First-principles data

Q: What does HSE06 with independent particles give for zinc-blende GaSb (wavelength: 589)?
A: The α_HSE06(589 nm) is 11.76 per μm and the ion-clamped IPA dielectric constant computed on HSE06 bands is 11.94.
In the lab, it shows an electronic permittivity of 14.4 (optical dielectric constant).

Q: What does HSE06 with independent particles give for rhombohedral CeNi(BO3)2 (No. 148) (wavelength: 589)?
A: The α_HSE06(589 nm) is 0 per μm, the ion-clamped IPA dielectric constant computed on HSE06 bands is 3.83 and the Abbe number ν_d calculated with HSE06 bands is 13.3.